DFT results

compound  case  functional  remark  result
amorphous In-Ga oxide (In:Ga = 3:1)  In atom (bonded to 5 O; 2.98 Å from the defect) at an O vacancy with one H 3.6 Å away (charge -1; as H on metal; the missing O was bonded to 3 In and 1 Ga; the metals nearest to the vacant site are Ga at 1.3 Å, In at 1.7 Å, In at 2.6 Å, In at 2.6 Å and In at 3.7 Å)  r²SCAN  such values missed their lab check, which had only other elements; a learned potential made the glass; metals trap two of the electrons, and in HSE06 such forms are almost never as stable as charge +1  nuclear quadrupole interaction constant C_Q(¹¹⁵In) 373 MHz; quadrupole asymmetry parameter η 0.41
amorphous In-Ga-O with In:Ga = 2:1  In atom (with a share of the trapped electrons; neighbours O at 2.07, 2.17, 2.21 and 2.59 Å; nearest metal In at 2.76 Å; 4.67 Å from the defect) at interstitial H (charge -1; as a hydroxyl; nearest metals Ga at 2.5 Å, In at 2.5 Å, In at 2.9 Å, In at 2.9 Å and Ga at 2.9 Å)  LAK on r2SCAN geometries  such values missed their lab check, which had only other elements; a learned potential made the glass; metals trap two of the electrons, and in HSE06 such forms are almost never as stable as charge +1; includes a lasting rearrangement of the glass  nuclear quadrupole interaction constant C_Q(¹¹⁵In) -378 MHz; quadrupole asymmetry parameter η 0.58
amorphous In-Zn-O with In:Zn = 5:1  In atom (bonded to 6 O at 2.10 to 2.42 Å), no defects, quench #5  r2SCAN with semicore states  such values missed their lab check, which had only other elements; a learned potential made the glass; the sign means little, as η is near 1  nuclear quadrupole interaction constant C_Q(¹¹⁵In) 193 MHz
a-InGaZnO (In:Ga:Zn = 3:1:1)  In atom (bonded to 6 O at 2.08 to 2.32 Å) (the 3rd highest in coupling of 3 such), no defects, quench #5  LAK on r2SCAN geometries  such values missed their lab check, which had only other elements; a learned potential made the glass  nuclear quadrupole interaction constant C_Q(¹¹⁵In) -267 MHz
a-InGaZnO (In:Ga:Zn = 10:1:1)  In atom (bonded to 5 O; 3.18 Å from the defect) at an O vacancy holding one H (charge -1; as H on metal; the missing O was bonded to 4 In; nearest metals In at 1.7 Å, In at 1.9 Å, In at 2.6 Å, In at 2.6 Å and In at 4.0 Å)  r²SCAN  such values missed their lab check, which had only other elements; a learned potential made the glass; it may ionize in a larger cell; metals trap two of the electrons, and in HSE06 such forms are almost never as stable as charge +1  nuclear quadrupole interaction constant C_Q(¹¹⁵In) -152 MHz; quadrupole asymmetry parameter η 0.60
a-InGaZnO (In:Ga:Zn = 3:2:1)  In atom (bonded to 5 O; 3.25 Å from the defect) at an O vacancy holding one H (charge +1; as H on metal; the missing O was bonded to 3 In; nearest metals In at 2.0 Å, In at 2.5 Å, In at 3.2 Å, In at 3.3 Å and Ga at 3.5 Å)  HSE06 on r2SCAN geometries  such values missed their lab check, which had only other elements; a learned potential made the glass  nuclear quadrupole interaction constant C_Q(¹¹⁵In) 381 MHz
am-In2O3  In atom (bonded to 5 O; to 6 O without the defect; 2.34 Å from the defect) at interstitial H (charge -1; as a hydroxyl; nearest metals In at 2.3 Å, In at 2.6 Å, In at 2.7 Å, In at 2.9 Å and In at 3.0 Å)  HSE06 on r2SCAN geometries  such values missed their lab check, which had only other elements; a learned potential made the glass; metals trap two of the electrons, and in HSE06 such forms are almost never as stable as charge +1; includes a lasting rearrangement of the glass; the sign means little, as η is near 1  nuclear quadrupole interaction constant C_Q(¹¹⁵In) 163 MHz
amorphous In-Zn-O with In:Zn = 1:1  In atom (bonded to 6 O; 3.73 Å from the defect) at an O vacancy with one H 2.2 Å away (charge -1; as H on metal; the missing O was bonded to 2 In and 1 Zn; the metals nearest to the vacant site are In at 1.6 Å, In at 1.8 Å, Zn at 2.3 Å, In at 3.2 Å and In at 3.3 Å)  HSE06 on r2SCAN geometries  such values missed their lab check, which had only other elements; a learned potential made the glass; the structure isn't a minimum in HSE06; it may ionize in a larger cell; metals trap two of the electrons, and in HSE06 such forms are almost never as stable as charge +1  nuclear quadrupole interaction constant C_Q(¹¹⁵In) 249 MHz